Calculated properties

compound & method & remark & result \\
\hline
MoSe2(0001)/RbN3(112) junction & r2SCAN+rVV10 with HSE06 band edges & - & valence band offset (MoSe2 relative to RbN3) 0.42 eV; conduction band offset (MoSe2 relative to RbN3) -3.74 eV \\
AgCuS(001)/RbNdSe2(0001) junction & r2SCAN+rVV10 with HSE06 band edges & 4f levels left out & valence band offset (AgCuS relative to RbNdSe2) -0.54 eV; conduction band offset (AgCuS relative to RbNdSe2) -1.92 eV \\
AlAs(110)/CuInSe2(110) junction, lattice match 2 & r2SCAN+rVV10 with dielectric-dependent hybrid r2SCAN band edges & this method missed its lab check & valence band offset (AlAs relative to CuInSe2) -0.47 eV; conduction band offset (AlAs relative to CuInSe2) 0.99 eV \\
Ge(111)/CaMg2N2(0001) junction & r2SCAN+rVV10 with HSE06 band edges & - & valence band offset (Ge relative to CaMg2N2) 1.13 eV; conduction band offset (Ge relative to CaMg2N2) -1.51 eV \\
MgGeAs2(001)/Ge(100) junction, lattice match 3 & r2SCAN+rVV10 & this method missed its lab check & valence band offset (MgGeAs2 relative to Ge) -0.44 eV; conduction band offset (MgGeAs2 relative to Ge) 0.41 eV \\
CaO2(001)/SrCaSn(100) junction & r2SCAN+rVV10 with HSE06 band edges & - & valence band offset (CaO2 relative to SrCaSn) -3.30 eV; conduction band offset (CaO2 relative to SrCaSn) 1.20 eV \\
ZrSiO4(100)/Y2SiO5(10-1) junction & r2SCAN+rVV10 with HSE06 band edges & - & valence band offset (ZrSiO4 relative to Y2SiO5) -0.19 eV; conduction band offset (ZrSiO4 relative to Y2SiO5) -0.26 eV \\
CuCl(100)/ZnSiAs2(100) junction, lattice match 3 & r2SCAN+rVV10 & this method missed its lab check & valence band offset (CuCl relative to ZnSiAs2) 0.18 eV; conduction band offset (CuCl relative to ZnSiAs2) -0.25 eV \\